r²SCAN gives orthorhombic LiInO2 (Pna21) an ε(0) of 8.
r²SCAN gives tetragonal Na2BaO (P4/nmm) a r2SCAN resistivity of a square wire of width 8 nm at 300 K of 19.3 uOhm cm.
r²SCAN predicts that BeCo2O4 (Pnma) has a bulk modulus B_0 of 255 GPa.
r²SCAN predicts that cubic W3Ge (Pm-3n) has a heat of formation of 0.2 eV/atom.
HSE06 gives cubic ZnS2 (Pa-3) a magnetization M of 0.0 μ_B/atom.
r²SCAN predicts that tetragonal LaMgBiO (P4/nmm) (temperature: 300) has a phonon thermal conductivity κ_ph in the direction where it is highest, from the Boltzmann equation with r2SCAN at 300 K of 4.75 W/mK, an isotropic average of the lattice thermal conductivity tensor at 300 K without isotopic disorder (phonon Boltzmann equation, r2SCAN meta-GGA) of 4.07 W/mK, a τ_4ph⁻¹/τ_tot⁻¹ for heat-carrying modes (r2SCAN-BTE, T = 300 K) of 7.2 %, a phonon mean free path at 50% cumulative lattice thermal conductivity at 300 K (BTE, r2SCAN) of 19.1 nm, a r2SCAN phonon thermal conductivity in the a direction at 300 K from Boltzmann transport theory of 4.75 W/mK and a lattice thermal conductivity along the b axis at 300 K (BTE, r2SCAN) of 4.75 W/mK.
optB86b-vdW predicts that tetragonal HfF4 (I4/mmm) has a magnetization M of 0.0 μ_B/atom.
Meep, on r2SCAN+U with the gap of HSE06 predicts that monoclinic Ti2WO6 (Cm) (gap: HSE06, wavelength: 248, period: 100, width: 30, height: 150) has a wire-grid polarizer extinction ratio at 248 nm of 29.9 dB and a TM transmittance of the wire-grid polarizer at 248 nm of 45 %.